Calculated properties

cubic AlFeRuZr (space group No. 216) by GGA-PBEsol -> bulk modulus B 186 GPa
ZnPb2S2Se (space group C2) by GGA-PBEsol -> bulk modulus B 51 GPa
Zr3SnN (space group Cmcm) by MACE-MPA-0 (machine-learned potential) -> bulk modulus B 143 GPa
monoclinic InPd (space group No. 12) by r²SCAN -> bulk modulus B 119 GPa
orthorhombic Cu$_{5}$Ni (space group No. 65), at 5 gigapascals by GGA-PBEsol -> bulk modulus B 203 GPa
tetragonal Al$_{2}$NiIr$_{2}$CoHf$_{2}$ (space group No. 115) by PET-OMat-S (machine-learned potential) -> bulk modulus B 186 GPa
tetragonal Ag$_{2}$PtY$_{3}$ (space group No. 123) by MACE-MPA-0 (machine-learned potential) -> bulk modulus B 72 GPa
monoclinic Bi$_{8}$Ga$_{3}$In$_{5}$ (space group No. 12) by r²SCAN -> bulk modulus B 50 GPa
cubic Au$_{3}$Sb (space group No. 221) by GGA-PBEsol -> bulk modulus B 133 GPa
hexagonal Zr$_{4}$LiC$_{2}$Bi (space group No. 187) by MACE-MPA-0 (machine-learned potential) -> bulk modulus B 67 GPa
tetragonal AgPt$_{2}$Sc (space group No. 123) by r²SCAN -> bulk modulus B 176 GPa
CsZn2I5 (space group C2) by GAM -> bulk modulus B 8 GPa